Simulation summary

| Formula | Functional | Remark | hop frequency per pathway in the easiest direction at 25 °C [s⁻¹] | hop frequency per pathway in the easiest direction at 100 °C [s⁻¹] | hop frequency per pathway in the easiest direction at 250 °C [s⁻¹] | hop frequency per pathway in the easiest direction at 400 °C [s⁻¹] |
|---|---|---|---|---|---|---|
| a single Y adatom on Pt(100) | transition-state theory on RPBE with r²SCAN+rVV10's prefactor | the same calculation in r2SCAN+rVV10 missed its lab check on barriers | 0.029 | 18 | 29000 | 1.7e+06 |
| single Co adatom on Mo(110) with Mn in a quarter of its top layer | transition-state theory on RPBE with PBEsol's prefactor | not checked against measurements; the added element's arrangement is assumed | 26000 | 1e+06 | 7.1e+07 | 7.3e+08 |